DFT results

compound	symmetry	theory	result
Y2Au	Pnma	r2SCAN	width of the energy window where the principal components of Re ε differ in sign 0.00 eV; CIELAB chroma 10; CIELAB lightness 77; a* -3; CIE 1976 colour parameter b* 9; minimum plasma energy over polarizations 2.26 eV
HfTi4N4	I4/m	r2SCAN	width of the energy window where the principal components of Re ε differ in sign 0.00 eV; CIELAB chroma 10; CIELAB lightness 85; a* -4; CIE 1976 colour parameter b* 10; minimum plasma energy over polarizations 3.99 eV
Ho2MnSi2	C2/m	r2SCAN	width of the energy window where the principal components of Re ε differ in sign 0.00 eV; CIELAB chroma 3; CIELAB lightness 74.3; a* 1; CIE 1976 colour parameter b* 2; solar absorptance of a flat surface 50 %
Pd3Te8	R-3	r2SCAN	width of the energy window where the principal components of Re ε differ in sign 0.00 eV; CIELAB chroma 1; CIELAB lightness 82; a* 0.00; CIE 1976 colour parameter b* 1; minimum plasma energy over polarizations 3.92 eV
Nb2Ni5	Ibam	r2SCAN	width of the energy window where the principal components of Re ε differ in sign 0.00 eV; CIELAB chroma 1; CIELAB lightness 83; a* 0.00; CIE 1976 colour parameter b* 1; minimum plasma energy over polarizations 2.30 eV
Sr4PtCu3	Pmm2	r2SCAN	width of the energy window where the principal components of Re ε differ in sign 0.00 eV; CIELAB chroma 11; CIELAB lightness 78; a* -1; CIE 1976 colour parameter b* 11; minimum plasma energy over polarizations 2.37 eV
HfNi12Zn3	Im-3m	r2SCAN	width of the energy window where the principal components of Re ε differ in sign 0.00 eV; CIELAB chroma 2; CIELAB lightness 84; a* 0.00; CIE 1976 colour parameter b* 2; minimum plasma energy over polarizations 4.00 eV
TaGe	Pnma	r2SCAN	width of the energy window where the principal components of Re ε differ in sign 0.00 eV; CIELAB chroma 2; CIELAB lightness 77; a* -1; CIE 1976 colour parameter b* 1; minimum plasma energy over polarizations 3.86 eV
In2BiSb	I-42d	r2SCAN	width of the energy window where the principal components of Re ε differ in sign 0.00 eV; CIELAB chroma 3; CIELAB lightness 68; a* 3; CIE 1976 colour parameter b* 2; solar absorptance of a flat surface 57 %
Sc3ZrO	Cm	r2SCAN	width of the energy window where the principal components of Re ε differ in sign 0.00 eV; CIELAB chroma 2; CIELAB lightness 77; a* -1; CIE 1976 colour parameter b* 1; minimum plasma energy over polarizations 0.90 eV
Sc5SbTe5	C2/m	r2SCAN+rVV10	width of the energy window where the principal components of Re ε differ in sign 0.00 eV; CIELAB chroma 4; CIELAB lightness 65.6; a* -3; CIE 1976 colour parameter b* -3; minimum plasma energy over polarizations 2.75 eV
NbW4	R-3m	r2SCAN	width of the energy window where the principal components of Re ε differ in sign 0.00 eV; CIELAB chroma 3; CIELAB lightness 79; a* 1; CIE 1976 colour parameter b* 3; minimum plasma energy over polarizations 6.93 eV